DFT results

formula & symmetry & system & functional & remark & result \\
\hline
Ir$_2$NiO$_6$ (001) & P4$_2$/mnm & 9.2-Å-thick slab & BEEF-vdW & - & net magnetic moment 0.19 μB per atom \\
γ-titanium aluminide & - & Y on the Ti site (Y$_{Ti}$), 1/16 substitution & r2SCAN & - & density of states within about 0.4 eV of the Fermi level 0.818 states/eV per atom \\
SrGaSb & Pnma & (010) surface, 9.7 Å film & HSE06 & doubtful: it includes the strain energy of another functional's geometry & surface energy 0.67 J/m² \\
Ru5Co7 & P3m1 & - & MACE-MPA-0 (machine-learned potential) & - & bulk modulus 232 GPa \\
PtPd$_3$Bi$_8$ & R$\bar{3}$ & Ge on the Bi site (Ge$_{Bi}$) (next to 1 Bi and 3 Pd), 1/16 substitution & r2SCAN & - & substitution energy 0.46 eV \\
PtN$_2$ (platinum pernitride) & - & thin (001)-oriented layer, approximately 12 Å thick, with As on the outermost N sites & r2SCAN & - & ionization potential 4.60 eV \\
ordered Sn$_{0.5}$Ge$_{0.5}$Se$_{0.25}$S$_{0.25}$Te$_{0.5}$ & Pm & - & HSE06 & doubtful: it includes the strain energy of another functional's geometry & energy of mixing from SnGeSTe and SnGeSeTe in the Pm structure 4.913 meV/atom \\
CsAgCdTe2 & I-4m2 & Bi substituting for Te, 10% Bi & SCAN & - & net spin moment of the cell 1 μB; largest spin moment on one atom 0.271 μB \\